Computed values

[r2SCAN+rVV10//rev-vdW-DF2] O2 on Cl/Rh(111) at an Cl precoverage of 6.0 atoms/nm², 1.01 nm² cell (remark: the same calculation in rev-vdW-DF2 missed its lab check on clean surfaces; the slab's lower magnetic state isn't used): adsorption energy, with more negative values meaning stronger binding = -1.17 eV
[r2SCAN+rVV10] tBuOH adsorbed on bare CoSi2(111), ending in a Si-Co-Si trilayer, coverage 0.91 per nm², intact (remark: not checked against measurements): Ead (negative values indicate attraction to the surface) = -0.95 eV